r²SCAN run on Sr3Mg2In9 (103) surface in Immm finished: specific surface energy = 0.66 J m-2
r2SCAN+rVV10 run on BaGdO3 in R-3c, (01-12) surface finished: specific surface energy = 0.82 J m-2
r2SCAN+rVV10 run on Ga2TeS2 in I41md, (101) surface (remark: may be polar) finished: specific surface energy = 0.67 J m-2
r²SCAN run on ScHfNb2C4 (01-18) surface in R-3m finished: specific surface energy = 1.59 J m-2
r2SCAN+rVV10 run on GdRhTe (210) surface in Pnma finished: specific surface energy = 0.94 J m-2
r²SCAN run on Zn2Sn2AsP3 (310) surface in C2 (remark: may be polar) finished: specific surface energy = 0.88 J m-2
r²SCAN run on CaCuGe2O6 (010) surface in C2/c finished: specific surface energy = 0.78 J m-2
r²SCAN run on Ba3RuO6 (11-1) surface in P2_1/c (remark: perhaps lowered by a distortion) finished: specific surface energy = 0.57 J m-2
r²SCAN run on TbZnGe (0001) surface in P6_3/mmc finished: specific surface energy = 1.54 J m-2
r²SCAN run on CuCdGaSe3 in Cm, (100) surface (remark: may be polar) finished: specific surface energy = 0.47 J m-2
r²SCAN run on NiGeP (20-1) surface in P2_1/c, treated as non-magnetic finished: specific surface energy = 1.13 J m-2
r²SCAN run on VW (111) surface in Cmmm finished: specific surface energy = 3.12 J m-2